| Formula | Symmetry | Theory | Result |
|---|---|---|---|
| W7Co | Im-3m | DFT (PBE) | mean density of states in a window of roughly ±0.2 eV centred on E_F 0.678 states/eV per atom; spin polarization around the Fermi energy -10.60 %; maximum site-projected spin moment 1.392 μB |
| SbNiS3 | C2/m | r²SCAN+rVV10 | mean density of states in a window of roughly ±0.2 eV centred on E_F 0.422 states/eV per atom |